First-principles data

r2SCAN ΔSCF on r2SCAN+rVV10 geometries gives an N atom (bonded to 2 C, and to Al of the surface) of intact adsorbed pyridine on AlN(0001) with 3/4 ML of F (1 ML = one per top-layer Al atom) (adsorption density 1.00 nm⁻²) (remark: its lab check passed, but had no case like this; the slab has an unscreened polarization field; a bond of the surface opens) a final-state (screening) part of the N 1s shift (relative to the substrate's own line) of 0.64 eV.